First-principles data

GGA-PBEsol gives BaScB2O6 (R-3) (uniaxially strained by -2% along [1-100]) a density of states within about 0.2 eV of the Fermi level of 0.564 states/eV per atom, an energy relative to the unstrained cell of 2.073 meV/atom and a uniaxial stress, positive in tension of -2.435 GPa. r²SCAN predicts that MgZnSn2P4O16 (C2/m) (-1.5% biaxial strain in the (001) plane) has a calculated smallest direct gap of 3.912 eV.